DFT results

We ran r2SCAN+U+rVV10 on Cl8 Mn3 V1 [R-3m] and found that its effective mass of conduction electrons within the a–b plane is 2.2 m₀.
We ran r2SCAN+rVV10 on Nb4H3S8 [P-6m2] and found that its effective mass of conduction electrons within the a–b plane is 2.2 m₀.
When (C8H6O4)(C4H4N2) [P-1] is calculated with r2SCAN+rVV10, the m_e* at 18° from [1−1−1] is 5.3 m₀, the m_e* at 4° from [110] is 11 m₀ and the m_e* at 26° from [1−11] is 14 m₀.
When Ag2 Br6 Ca1 Mn1 [R-3] is calculated with r2SCAN+U+rVV10, the effective mass of conduction electrons within the a–b plane is 0.30 m₀ and the electron effective mass along the c axis is 0.38 m₀.